DFT results

crystal  symmetry  method  remark  result  measured
Pb$_2$O$_3$  P2$_1$/c, no. 14  LAK  doubtful: it includes the strain energy of another functional's geometry  formation energy from the elements -1.3 eV per atom  formation enthalpy -491.7 kJ/mol, or -1.019 eV/atom (298 K)
CdYCsSe$_3$  Cmcm, no. 63  r2SCAN meta-GGA  -  softest optical mode frequency at q = 0 (negative if unstable) 36.71 cm⁻¹; lattice thermal conductivity at 300 K, averaged over x, y and z 1.150 W m-1 K-1; average lattice thermal conductivity of the isotopically pure crystal at 300 K 1.162 W m-1 K-1  -